Calculated properties

Q: What does r2SCAN+rVV10 give for AlVO3 (Pm-3m)?
A: The ΔHf is -2.28 eV per atom.

Task: estimate the PET-MAD-S 1.6 (machine-learned potential) result for PbCdGeS4 (I-4).
Answer: lowest zone-center optical phonon frequency (negative if imaginary) 40.77 cm-1

Task: estimate the DFT (LDA) result for ordered Ga₀.₇₅Al₀.₂₅As (P3m1, #156) (at 1 GPa).
Answer: me* 0.07 m0

Q: What does DFT-PBEsol give for AlInGa₂O₆ (P3̄m1, #164)?
A: The ρ is 5.858 g/cm³, the mean distance to the closest neighbouring atom is 1.961 Å, the a-axis length is 3.211 Å, the c-axis length is 11.97 Å and the ⟨dNN⟩ (Al site, 6-fold coordination) is 2.052 Å.